Computed values

near-interface V_O, monoclinic HfO₂(001) on amorphous SiO₂, 1.9 Å from interface 2 in a-SiO₂, coordinated by 2 Si by HSE06 hybrid DFT (remark: one site in one model; a nearby site is lower; a lower state of another sort isn't counted; this method missed its lab check) -> effective correlation energy U (charge +1) -2.93 eV
(O₂)_i in low-density a-InGaZnO₄ (ρ = 4.75 g cm⁻³), at the edge of a void, where it stays an S = 1 O₂ molecule at net charge 0, neither O attached to a metal atom by HSE06 hybrid DFT (remark: a learned potential made the glass; not checked against measurements, and a related check on crystals missed; one site in one model) -> effective correlation energy U 0.30 eV
interstitial O in amorphous In-Zn oxide (In:Zn = 1:3), at a site where it rests at charge 0 as a peroxide ion, with O bonded to Zn at 1.95 Å, In at 2.21 Å, and O bonded to Zn at 1.95 Å, Zn at 2.06 Å by HSE06 hybrid DFT (remark: a learned potential made the glass; not checked against measurements, and a related check on crystals missed; a single hole may be bound too weakly; one site in one model; includes a lasting rearrangement of the glass) -> effective correlation energy U -1.60 eV
nitrogen substituting for oxygen in amorphous indium zinc oxide with In:Zn = 1:2, in place of an O atom that had three Zn nearest neighbors at 1.86, 1.90 and 1.90 Å by HISS (remark: a learned potential made the glass; not checked against measurements, and a related check on crystals missed; a single hole may be bound too weakly; one site in one model) -> effective correlation energy U 0.55 eV
interstitial O near the interface of amorphous Al2O3 on amorphous InGaZn4O7, 5.4 Å into the amorphous Al2O3 from interface 2, bonded to 1 O at charge +2, bonded to 4 Al at charge -2 by HSE06 hybrid DFT (remark: one site in one model; the defect moves or rebonds away from this site; this method missed its lab check) -> effective correlation energy U (charge +1) -0.06 eV
Si vacancy near the interface of SiO2 on 4H-SiC(11-20), interface 2, 2.2 Å deep in SiC (4H polytype), site with C coordination number 4 by r2SCAN meta-GGA (remark: one site in one model; the defect moves or rebonds away from this site; includes a wider rearrangement of the stack; the same calculation in HSE06 missed its lab check) -> effective correlation energy U (charge +1) 1.23 eV, effective correlation energy U (charge 0) -0.40 eV, effective correlation energy U (charge -1) 1.18 eV
substitutional N at the O site in amorphous In₂O₃, in place of an O atom that had three In nearest neighbors at 2.09, 2.14 and 2.17 Å by HISS (remark: a learned potential made the glass; not checked against measurements, and a related check on crystals missed; a single hole may be bound too weakly; one site in one model) -> effective correlation energy U 0.28 eV
O-vacancy defect near the interface between Al₂O₃ and GaN(0001), N-face (0001̄) GaN/a-Al₂O₃ interface 2, site 1.1 Å into the Al₂O₃, bonded to 3 Al by HSE06 hybrid DFT (remark: one site in one model; a nearby site is lower; a lower state of another sort isn't counted; the defect moves or rebonds away from this site; a lower structure may be missing; this method missed its lab check) -> effective correlation energy U (charge +1) 0.20 eV
interstitial H near the interface of SiO₂ on Si₀.₅Ge₀.₅(001) strained to Si, 1.8 Å from interface 1 in a-SiO₂, bonded to 1 Si for q = +1 and to 1 Si for q = -1 by HSE06 hybrid DFT (remark: one site in one model; this method missed its lab check) -> effective correlation energy U (charge 0) 0.58 eV
interstitial O in amorphous In-Zn-O with an In/Zn atomic ratio of 1/1, at a site where it rests at charge 0 as a peroxide ion, with O bonded to Zn at 2.16 Å, In at 2.18 Å, In at 2.30 Å, and O bonded to Zn at 2.16 Å, In at 2.16 Å, In at 2.39 Å by HSE06 hybrid DFT (remark: a learned potential made the glass; not checked against measurements, and a related check on crystals missed; a single hole may be bound too weakly; one site in one model; a lower form of another sort isn't counted) -> effective correlation energy U -1.18 eV
interstitial molecular O₂ in amorphous indium zinc oxide (In:Zn = 2:1), at a site beside a void where it rests at charge 0 as a triplet O2 molecule, with O bonded to no metal, and O bonded to Zn at 2.27 Å, Zn at 2.45 Å by HSE06 (relaxed in HSE06) (remark: a learned potential made the glass; not checked against measurements, and a related check on crystals missed; one site in one model) -> effective correlation energy U 0.03 eV
N on O's site in amorphous In-Ga-Zn oxide (In:Ga:Zn = 2:2:1), at an O site originally bonded to In at 2.04 Å, In at 2.06 Å, In at 2.07 Å by HSE06 hybrid DFT (remark: a learned potential made the glass; not checked against measurements, and a related check on crystals missed; a single hole may be bound too weakly; one site in one model) -> effective correlation energy U -0.07 eV
self-trapped holes (a peroxide at charge +2) in amorphous In-Ga-Zn oxide (In:Ga:Zn = 5:1:3), on atoms within a few Å of an O site at the top of the valence band, originally bonded to Zn at 1.90 Å, Zn at 1.94 Å, Zn at 1.95 Å, In at 2.64 Å by HSE06 hybrid DFT (remark: a learned potential made the glass; not checked against measurements, and a related check on crystals missed; a single hole may be bound too weakly; one site in one model) -> effective correlation energy U -0.42 eV
interstitial H near the interface of amorphous HfO2 on monolayer WSe2, 0.3 Å into the monolayer WSe2 from interface 1, bonded to 1 O at charge +1, bonded to 1 Hf at charge -1 by HISS (remark: one site in one model; its depth differs with its charge; the same calculation in HSE06 missed its lab check) -> effective correlation energy U (charge 0) -3.01 eV
an O dangling bond (backed by one Al) near the interface of amorphous Al2O3 on monolayer MoS2, 0.3 Å into the amorphous Al2O3 from interface 2 by TASK (remark: one site in one model; a nearby site is lower; a lower state of another sort isn't counted; includes a wider rearrangement of the stack; the carrier is trapped on other atoms nearby; not converged with the cell's size; the same calculation in HSE06 missed its lab check) -> effective correlation energy U (charge 0) -0.58 eV
interstitial H near the interface of HfO₂/SiO₂ on Si(110), 0.1 Å into the amorphous SiO2 from interface 3, the second interface of SiO2 with HfO2, bonded to 1 O at charge +1, bonded to 2 Hf at charge -1 by r2SCAN meta-GGA (remark: one site in one model; the same calculation in HSE06 missed its lab check) -> effective correlation energy U (charge 0) -2.50 eV
O-vacancy defect near the interface of an amorphous HfO₂ film on amorphous InGaZnO₄, 0.7 Å deep in the a-InGaZnO₄ layer measured from interface 1, bonded to 1 Hf, 1 In and 1 Zn by r2SCAN meta-GGA (remark: one site in one model; a nearby site is lower; a lower state of another sort isn't counted; a lower structure may be missing; the same calculation in HSE06 missed its lab check) -> effective correlation energy U (charge +1) -0.41 eV
single O vacancy in the near-interface region of an amorphous Al₂O₃/(2̄01)-oriented β-Ga₂O₃ structure, 2.6 Å from interface 2 in a-Al₂O₃, coordinated by 3 Al by r2SCAN meta-GGA (remark: one site in one model; includes a wider rearrangement of the stack; not converged with the cell's size; a lower structure may be missing; the same calculation in HSE06 missed its lab check) -> effective correlation energy U (charge +1) -0.63 eV
N_O in amorphous In-Ga-Zn-O (In:Ga:Zn = 3:1:1), O site coordinated by one Ga (1.86 Å), one Zn (2.06 Å) and two In (2.34, 2.48 Å) in the pristine host by HISS (remark: a learned potential made the glass; not checked against measurements, and a related check on crystals missed; a single hole may be bound too weakly; one site in one model) -> effective correlation energy U -0.36 eV
interstitial O in amorphous In-Ga oxide (In:Ga = 1:1), mean over sites by HSE06 (relaxed in HSE06) (remark: a learned potential made the glass; not checked against measurements, and a related check on crystals missed) -> effective correlation energy U -0.67 eV
an O vacancy near the interface of amorphous ZrO2 on amorphous SiO2, 2.7 Å into the amorphous ZrO2 from interface 1, at a site bonded to 3 Zr by r2SCAN meta-GGA (remark: one site in one model; includes a wider rearrangement of the stack; not converged with the cell's size; a lower structure may be missing; the same calculation in HSE06 missed its lab check) -> effective correlation energy U (charge +1) 0.27 eV
+2 charge state of a peroxide created by self-trapping of holes in a-Ga-Zn-O (Ga-to-Zn ratio of 2 to 1), on atoms within a few angstroms of one oxygen site at the valence band top, originally bonded to gallium at 1.85 Å and zinc at 1.91 and 1.94 Å by HISS (remark: a learned potential made the glass; not checked against measurements, and a related check on crystals missed; a single hole may be bound too weakly; one site in one model) -> effective correlation energy U -1.23 eV
SiO2 on Si(001) under 1.5% biaxial compression, Si dangling bond (backed by three Si, a centre of the Pb family) near the interface, located in Si, interface 1 at a distance of 0.9 Å by TASK (remark: one site in one model; the same calculation in HSE06 failed its lab check) -> effective correlation energy U (charge 0) 0.80 eV
N vacancy near the interface of a Si₃N₄ layer on the polar faces of Al₀.₂₅Ga₀.₇₅N, d = 5.8 Å from interface 2 into Al₀.₂₅Ga₀.₇₅N, (0001̄) N-face of Al₀.₂₅Ga₀.₇₅N abutting Si₃N₄, NN: 2 Al + 2 Ga by HISS (remark: one site in one model; the same calculation in HSE06 missed its lab check) -> effective correlation energy U (charge +2) 0.08 eV, effective correlation energy U (charge +1) 2.85 eV
an O vacancy near the interface of amorphous Al2O3 on amorphous InGaZnO4, 5.1 Å into the amorphous Al2O3 from interface 2, at a site bonded to 3 Al by TASK (remark: one site in one model; includes a wider rearrangement of the stack; not converged with the cell's size; a lower structure may be missing; the same calculation in HSE06 missed its lab check) -> effective correlation energy U (charge +1) -2.04 eV
N_O in amorphous In-Ga-Zn-O (In:Ga:Zn = 2:1:3), mean of the values at the individual sites by DD-PBE0 (remark: a learned potential made the glass; not checked against measurements, and a related check on crystals missed; a single hole may be bound too weakly) -> effective correlation energy U -0.04 eV
O_i point defect near the interface of a-Al₂O₃ on a-InGa₃Zn₂O₈, 1.2 Å into the amorphous Al2O3 from interface 2, bonded to 1 Ga + 1 O + 1 Zn at charge +2, bonded to 2 Al + 1 Zn at charge -2 by TASK (remark: one site in one model; not converged with the cell's size; its depth differs with its charge; the same calculation in HSE06 missed its lab check) -> effective correlation energy U (charge +1) 0.45 eV, effective correlation energy U (charge 0) 1.60 eV
N_O in amorphous In-Ga-Zn-O (In:Ga:Zn = 2:3:1), in place of an O atom that was bonded to two Ga (1.95, 2.12 Å) and two In (2.13, 2.30 Å) by DD-PBE0 (remark: a learned potential made the glass; not checked against measurements, and a related check on crystals missed; a single hole may be bound too weakly; one site in one model) -> effective correlation energy U -0.38 eV
Si vacancy near the interface of pseudomorphic Si₀.₇₅Ge₀.₂₅ on Si(001), 3.4 Å into the Si from interface 1, Si coordination 4 by TASK (remark: one site in one model; a nearby site is lower; a lower state of another sort isn't counted; the same calculation in HSE06 missed its lab check) -> effective correlation energy U (charge +1) 0.07 eV, effective correlation energy U (charge 0) 0.61 eV, effective correlation energy U (charge -1) 0.06 eV
N on O's site in amorphous In-Zn oxide (In:Zn = 5:1), at an O site originally bonded to Zn at 1.93 Å, In at 2.10 Å, In at 2.14 Å by HISS (remark: a learned potential made the glass; not checked against measurements, and a related check on crystals missed; a single hole may be bound too weakly; one site in one model) -> effective correlation energy U -0.05 eV
nitrogen substituting for oxygen in amorphous indium gallium oxide with In:Ga = 1:2, in place of an O atom that was bonded to two Ga (1.89, 2.10 Å) and two In (2.21, 2.24 Å) by DD-PBE0 (remark: a learned potential made the glass; not checked against measurements, and a related check on crystals missed; a single hole may be bound too weakly; one site in one model) -> effective correlation energy U -0.46 eV
O-O dimer formed by self-trapped holes (peroxide, defect charge +2) in an amorphous oxide with cation ratio In:Ga:Zn = 3:1:2, on atoms within a few angstroms of one oxygen site at the valence band top, originally bonded to zinc at 1.96 Å and indium at 2.05 and 2.07 Å by r2SCAN meta-GGA (remark: a learned potential made the glass; not checked against measurements, and a related check on crystals missed; a single hole may be bound too weakly; one site in one model; the holes would rather be in the valence band) -> effective correlation energy U -0.09 eV